Computed values

Within transition-state theory on r²SCAN+rVV10, a single Ru adatom on one layer of pseudomorphic Zn on Cu(100) (remark: not checked against measurements; a lower site may have been missed; the adatom is metastable, as it's lower once it enters or rearranges the surface; the adatom is partly embedded, or the surface buckles under it; functionals disagree on its spin; the added element's arrangement is assumed) is found to have a k_hop per path along the easiest direction (T = 25 °C) of 79 s⁻¹, a k_hop per path along the easiest direction (T = 100 °C) of 11000 s⁻¹, a k_hop per path along the easiest direction (T = 250 °C) of 3e+06 s⁻¹ and a k_hop per path along the easiest direction (T = 400 °C) of 6.8e+07 s⁻¹. a single Nb atom adsorbed on Mo(100) was studied in transition-state theory on RPBE with PBEsol's prefactor (remark: the same calculation in r2SCAN+rVV10 missed its lab check on barriers), where its k_hop per path along the easiest direction (T = 25 °C) equals 4e-07 s⁻¹, its k_hop per path along the easiest direction (T = 100 °C) equals 0.0026 s⁻¹, its k_hop per path along the easiest direction (T = 250 °C) equals 55 s⁻¹ and its k_hop per path along the easiest direction (T = 400 °C) equals 14000 s⁻¹. a single Pt atom adsorbed on Au(100) was studied in transition-state theory on PBEsol with r²SCAN+rVV10's prefactor (remark: the same calculation in r2SCAN+rVV10 missed its lab check on barriers), where its k_hop per path along the easiest direction (T = 25 °C) equals 2.7e-10 s⁻¹, its k_hop per path along the easiest direction (T = 100 °C) equals 7e-06 s⁻¹, its k_hop per path along the easiest direction (T = 250 °C) equals 0.75 s⁻¹ and its k_hop per path along the easiest direction (T = 400 °C) equals 460 s⁻¹. Within transition-state theory on RPBE, a single Pt adatom on a pseudomorphic Cu monolayer on Pt(111) (remark: not checked against measurements; the added element's arrangement is assumed; the prefactor is assumed, and may be tenfold off; only a scale, as the barrier is under 3 kT) is found to have a k_hop per path along the easiest direction (T = 250 °C) of 9.7e+11 s⁻¹ and a k_hop per path along the easiest direction (T = 400 °C) of 2.1e+12 s⁻¹. Within transition-state theory on RPBE, a single C adatom on Al(100) (remark: the same calculation in r2SCAN+rVV10 missed its lab check on barriers; the prefactor is assumed, and may be tenfold off) is found to have a k_hop per path along the easiest direction (T = 25 °C) of 67 s⁻¹, a k_hop per path along the easiest direction (T = 100 °C) of 13000 s⁻¹, a k_hop per path along the easiest direction (T = 250 °C) of 6.1e+06 s⁻¹ and a k_hop per path along the easiest direction (T = 400 °C) of 1.9e+08 s⁻¹. Within transition-state theory on PBEsol, a single Ta atom adsorbed on the Rh(111) surface at a biaxial tensile strain of 3% (remark: not checked against measurements) is found to have a k_hop per path along the easiest direction (T = 25 °C) of 280000 s⁻¹, a k_hop per path along the easiest direction (T = 100 °C) of 6.9e+06 s⁻¹, a k_hop per path along the easiest direction (T = 250 °C) of 2.6e+08 s⁻¹ and a k_hop per path along the easiest direction (T = 400 °C) of 2e+09 s⁻¹. a single Au adatom on Mg(0001) was studied in transition-state theory on PBEsol with r²SCAN+rVV10's prefactor (remark: the same calculation in r2SCAN+rVV10 missed its lab check on barriers; only a scale, as the barrier is under 3 kT), where its k_hop per path along the easiest direction (T = 25 °C) equals 6.5e+11 s⁻¹, its k_hop per path along the easiest direction (T = 100 °C) equals 7.6e+11 s⁻¹, its k_hop per path along the easiest direction (T = 250 °C) equals 9.2e+11 s⁻¹ and its k_hop per path along the easiest direction (T = 400 °C) equals 1e+12 s⁻¹. Within transition-state theory on PBEsol, a single Ti atom adsorbed on W(211) (remark: the same calculation in r2SCAN+rVV10 missed its lab check on barriers) is found to have a k_hop per path along the easiest direction (T = 25 °C) of 2400 s⁻¹, a k_hop per path along the easiest direction (T = 100 °C) of 170000 s⁻¹, a k_hop per path along the easiest direction (T = 250 °C) of 2.1e+07 s⁻¹ and a k_hop per path along the easiest direction (T = 400 °C) of 3.1e+08 s⁻¹. Within transition-state theory on RPBE with PBEsol's prefactor, a single Pb atom adsorbed on Ru(10-10) (remark: the same calculation in r2SCAN+rVV10 missed its lab check on barriers; the program warned about an electronic state; the slab's magnetism may be an artefact) is found to have a k_hop per path along the easiest direction (T = 25 °C) of 2.2e+09 s⁻¹, a k_hop per path along the easiest direction (T = 100 °C) of 8.5e+09 s⁻¹ and a k_hop per path along the easiest direction (T = 250 °C) of 3.9e+10 s⁻¹.